DFT results

Q: What does DFT (PBEsol) give for wolframite-type MgMoO4 (P2/c, No. 13) (-3.6% (001) biaxial strain)?
A: The static dielectric constant is 16.2.
In the lab, unstrained MgMoO4 (C2/m) shows a static permittivity of 7.07 (ceramic, microwave frequency).

Q: What does DFT (PBEsol) give for Ag2S3Sc2Se (C2, No. 5) (+2% biaxial (001) strain at constant perpendicular cell length)?
A: The static dielectric constant is 10.1.

Task: estimate the r2SCAN meta-GGA result for Au2MgS4Si (Pmn21, No. 31).
Answer: static dielectric constant 9.9

Task: estimate the r2SCAN+D3(BJ)-ATM result for AlCa2O6Ta (R-3, No. 148).
Answer: static dielectric constant 32.5
Experimentally, Ca(Al0.5Ta0.5)O3 (alloy, perovskite, P21/c) has a static permittivity of 20 (ceramic, microwave frequency).

Task: estimate the DFT (PBEsol) result for B2BaMgO5 (C2, No. 5).
Answer: static dielectric constant 8.4

Q: What does r2SCAN meta-GGA give for Al3InS6 (R3) (on the lattice of Sc3InS6)?
A: The static dielectric constant is 38.1.

Task: estimate the r2SCAN meta-GGA result for fergusonite LaNbO4 (+1.2% (001) biaxial strain).
Answer: static dielectric constant 19.4
In experiments on unstrained LaNbO4 (C2/c), the static permittivity is 20 (ceramic, microwave frequency).

Task: estimate the r2SCAN meta-GGA result for InAsS3Se (P1).
Answer: static dielectric constant 9.2

Task: estimate the DFT (PBEsol) result for Al2GeSe (I-42d, No. 122) (+3% biaxial (001) strain at constant perpendicular cell length) (remark: doubtful).
Answer: static dielectric constant 15.1

Task: estimate the DFT (PBEsol) result for LuO8ScV2 (I-4, No. 82).
Answer: static dielectric constant 21.2

Q: What does DFT (PBEsol) give for MgS6Sr5 (C2/m, No. 12)?
A: The static dielectric constant is 15.9.

Q: What does DFT (PBEsol) give for YSeF (P63mc)?
A: The static dielectric constant is 12.7.

Q: What does r2SCAN meta-GGA give for In2GaAl2N5 (R3m) (remark: doubtful)?
A: The static dielectric constant is 10.3.

Q: What does DFT (PBEsol) give for Ca2CdO6Se (R-3, No. 148)?
A: The static dielectric constant is 19.1.

Task: estimate the DFT (PBEsol) result for Rb2NbSeCl5 (I4mm) (at 2 GPa) (remark: doubtful).
Answer: static dielectric constant 8.2

Task: estimate the DFT (PBEsol) result for Lu2NSeF (C2/m).
Answer: static dielectric constant 17.7